DFT results

m-HfO2 (-111) slab in vacuum (P21/c, 2 cation layers), with 4 × (O replaced by 2 F) on each face per 44 Å² cell by HSE06 on r2SCAN+rVV10 geometries (remark: not checked against measurements; it may have no barrier to the lower form; only metastable; the k-mesh can miss a band edge) => depth of the bulk conduction band minimum below the mean vacuum level of the two faces 5.34 eV
a free-standing (100) film of 8 cation layers cut from anatase (I41/amd) TiO2, at +2% biaxial strain, bare by r2SCAN+rVV10 (remark: not checked against measurements; the k-mesh can miss a band edge) => depth of the bulk conduction band minimum below the mean vacuum level of the two faces 4.84 eV
Pbcn ZrO2 (111) slab in vacuum (5 cation layers), indexed on a 5.0 × 5.6 × 5.2 Å cell, with 2 × (O replaced by 2 F) on each face per 48 Å² cell by r2SCAN+rVV10 (remark: not checked against measurements; the Pbcn crystal isn't quite a minimum; the k-mesh can miss a band edge) => depth of the bulk conduction band minimum below the mean vacuum level of the two faces 3.90 eV
a free-standing (010) film of 6 cation layers cut from polar orthorhombic (Pca21) Hf0.5Zr0.5O2, polar axis c, Hf and Zr in alternate planes, with 2 HCl taken up on each face per 27 Å² cell by one-shot HSE06 on r2SCAN+rVV10 orbitals and geometries (remark: not checked against measurements; sensitive to the arrangement of H; the k-mesh can miss a band edge) => depth of the bulk conduction band minimum below the mean vacuum level of the two faces 3.69 eV
freestanding MgO thin film with (210) surfaces and 11 cation layers derived from the Fm-3m rocksalt structure, bare by r2SCAN+rVV10 (remark: not checked against measurements; the k-mesh can miss a band edge) => depth of the bulk conduction band minimum below the mean vacuum level of the two faces -0.07 eV
free-standing (01-11) film of 6 cation layers cut from hexagonal (P-3m1) La2O3, indexed on a 3.9 × 3.9 × 6.1 Å cell, 2×1 cell, with 5 H2O taken up on each face per 55 Å² cell by one-shot HSE06 on r2SCAN+rVV10 orbitals and geometries (remark: not checked against measurements; sensitive to the arrangement of H; the k-mesh can miss a band edge) => depth of the bulk conduction band minimum below the mean vacuum level of the two faces 1.10 eV
free-standing rutile (P42/mnm) SnO2(101) slab with 6 cation layers, with 1 NH3 taken up on each face per 27 Å² cell by r2SCAN+rVV10 (remark: not checked against measurements; sensitive to the arrangement of H; the k-mesh can miss a band edge) => depth of the bulk conduction band minimum below the mean vacuum level of the two faces 3.54 eV
6-cation-layer CeO2(100) slab (fluorite, Fm-3m) in vacuum, with 3 H2O taken up on each face per 29 Å² cell by one-shot HSE06 on r2SCAN+rVV10 orbitals and geometries (remark: not checked against measurements; some molecules are loosely bound and turn easily; sensitive to the arrangement of H; one-shot gaps come out too wide in this compound; the k-mesh can miss a band edge) => electron affinity Eea of the termination with the higher vacuum energy, using the bulk conduction band edge 3.10 eV, electron affinity χ of the lower-E_vac face, referenced to the bulk conduction band minimum 2.82 eV